tetragonal AlIn2As2Sb (No. 119), (100) slab, 10.8 Å thick by PBEsol => valence band maximum below the vacuum level 4.68 eV
tetragonal YLaSbO2 (No. 107), (100) slab, 5.9 Å thick by HSE12 => WF 3.03 eV
CdHg3Se4 (I-42m), Ga substituting for Cd, 1 in 4 by N12 => substitution energy 0.11 eV
Au3Ag2 (I4/mmm), neutral Ag interstitial, 25-atom cell, Ag-rich by HSE06 (remark: doubtful: it includes the strain energy of another functional's geometry) => E_form 3.86 eV
orthorhombic NiSc2As (No. 38) by LDA => density of states N(E) averaged over approximately E_F ± 0.2 eV 0.704 states/eV per atom, mean Fermi speed 2.510 10⁵ m/s
GdSi, (010) film, about 8 Å thick, with Zr for the outermost Gd by PBEsol => density of states N(E) averaged over approximately E_F ± 0.2 eV 0.627 states/eV per atom, spin polarisation near the Fermi level -6.21 %, largest local magnetic moment (spin contribution) 7.026 μB
tetragonal CrW8 (No. 139) by PBEsol => E_f 0.04 eV per atom
hexagonal Ir3Zr5 (No. 193), Ni_Ir, 1 in every 12 substituted by HSE06 => density of states N(E) averaged over approximately E_F ± 0.4 eV 0.724 states/eV per atom
rhombohedral Sn3Au2 (No. 167) by PBEsol => E_f -0.14 eV per atom
tetragonal Al2NbTi (No. 123) by HSE06 => density of states N(E) averaged over approximately E_F ± 0.4 eV 0.436 states/eV per atom
CuRu, (11-20) surface slab, t ≈ 8 Å, outermost Ru atoms replaced with Mn by PBEsol => average nearest-neighbour interatomic distance 2.511 Å, thickness t measured between outermost atomic centres 6.430 Å, distance from a substituent to the closest unsubstituted atom of the slab 2.583 Å
orthorhombic MoHf10Ge5 (No. 38), two widely spaced dopants by HISS (remark: doubtful: it includes the strain energy of another functional's geometry) => defect pairing energy (negative when pairing is favourable) 0.462 eV